First-principles data

compound; space group; functional; result
NaPb₂OsO₆; P2₁/c; r2SCAN meta-GGA; "2p-projected electron count per O site in the occupied bands 4.9; occupied O 2p band center relative to the Fermi level -3.77 eV"
Y₄TiO₄Se₄; C2/m; r2SCAN meta-GGA; "4p-projected electron count per Se site in the occupied bands 4.7; occupied Se 4p band center relative to the valence band maximum -1.84 eV"
Rh₂CuSn₄; R3̄m; r2SCAN meta-GGA; "4d-projected electron count per Rh site in the occupied bands 8.5; occupied Rh 4d band center relative to the Fermi level -2.59 eV; 3d-projected electron count per Cu site in the occupied bands 9.7; occupied Cu 3d band center relative to the Fermi level -3.22 eV; 5s-projected electron count per Sn site in the occupied bands 1.4; occupied Sn 5s band center relative to the Fermi level -7.51 eV"
Rb2Pb4O7; P-1; r2SCAN meta-GGA; "2p-projected electron count per O site in the occupied bands 5.0; occupied O 2p band center relative to the valence band maximum -2.10 eV"
PtSiAs; Pbca; r2SCAN meta-GGA; "5d-projected electron count per Pt site in the occupied bands 8.8; occupied Pt 5d band center relative to the valence band maximum -4.47 eV; 3p-projected electron count per Si site in the occupied bands 2.6; occupied Si 3p band center relative to the valence band maximum -4.10 eV; 4s-projected electron count per As site in the occupied bands 1.7; occupied As 4s band center relative to the valence band maximum -11.07 eV"
Ti₂CrNi₉; P4/mmm; r2SCAN meta-GGA; "3d-projected electron count per Ti site in the occupied bands 3.0; occupied Ti 3d band center relative to the Fermi level -2.92 eV; 3d-projected electron count per Cr site in the occupied bands 5.1; occupied Cr 3d band center relative to the Fermi level -2.37 eV; 3d-projected electron count per Ni site in the occupied bands 8.8; occupied Ni 3d band center relative to the Fermi level -2.21 eV"
Tl₃Mg₂US₆; C2/m; r2SCAN meta-GGA; "6s-projected electron count per Tl site in the occupied bands 1.8; occupied Tl 6s band center relative to the valence band maximum -4.21 eV; 6p-projected electron count per Tl site in the occupied bands 0.9; 6d-projected electron count per U site in the occupied bands 2.7; 5f-projected electron count per U site in the occupied bands 2.8; occupied U 5f band center relative to the valence band maximum -0.80 eV"
FeScO2Cl2; Pmm2; r2SCAN+U+rVV10; "3p-projected electron count per Cl site in the occupied bands 5.5; occupied Cl 3p band center relative to the valence band maximum -1.49 eV"
Pd₇AlGe₂; I4/mmm; r2SCAN meta-GGA; "4p-projected electron count per Ge site in the occupied bands 2.7; occupied Ge 4p band center relative to the Fermi level -4.32 eV"
V9Te8; P1; r2SCAN meta-GGA; "3d-projected electron count per V site in the occupied bands 3.9; occupied V 3d band center relative to the valence band maximum -1.43 eV; 5s-projected electron count per Te site in the occupied bands 1.8; occupied Te 5s band center relative to the valence band maximum -11.49 eV; 5p-projected electron count per Te site in the occupied bands 4.5; occupied Te 5p band center relative to the valence band maximum -3.15 eV"
Rb₂FeCrF₆; I4/mmm; r2SCAN+U; "4p-projected electron count per Rb site in the occupied bands 6.0; occupied Rb 4p band center relative to the valence band maximum -11.03 eV; 3d-projected electron count per Fe site in the occupied bands 6.2; occupied Fe 3d band center relative to the valence band maximum -4.01 eV; 3d-projected electron count per Cr site in the occupied bands 4.3; occupied Cr 3d band center relative to the valence band maximum -1.61 eV"
Cs2LiEuBr6; Fm-3m; r2SCAN+rVV10; "5p-projected electron count per Cs site in the occupied bands 6.0; occupied Cs 5p band center relative to the valence band maximum -6.55 eV; 5d-projected electron count per Eu site in the occupied bands 1.8; 4f-projected electron count per Eu site in the occupied bands 6.3; occupied Eu 4f band center relative to the valence band maximum -1.07 eV; 4p-projected electron count per Br site in the occupied bands 5.5"
K2NaInBr6; P21/c; r2SCAN+rVV10; "3p-projected electron count per K site in the occupied bands 6.0; occupied K 3p band center relative to the valence band maximum -11.53 eV; 5s-projected electron count per In site in the occupied bands 0.9; occupied In 5s band center relative to the valence band maximum -5.26 eV; 5p-projected electron count per In site in the occupied bands 1.5; 4p-projected electron count per Br site in the occupied bands 5.6"
AgVWO₆; P3̄1c; r2SCAN meta-GGA; "4d-projected electron count per Ag site in the occupied bands 9.7; occupied Ag 4d band center relative to the valence band maximum -1.76 eV; 3d-projected electron count per V site in the occupied bands 2.8; occupied V 3d band center relative to the valence band maximum -4.87 eV; 5d-projected electron count per W site in the occupied bands 3.0; occupied W 5d band center relative to the valence band maximum -5.78 eV"
Rb₂AcNpSe₄; P2/m; r2SCAN+rVV10; "5f-projected electron count per Np site in the occupied bands 4.2; occupied Np 5f band center relative to the valence band maximum -0.70 eV; 4p-projected electron count per Se site in the occupied bands 4.8; occupied Se 4p band center relative to the valence band maximum -2.60 eV"
Rb₆Ge₂O₇; P2₁/c; r2SCAN meta-GGA; "2p-projected electron count per O site in the occupied bands 5.2; occupied O 2p band center relative to the valence band maximum -1.26 eV"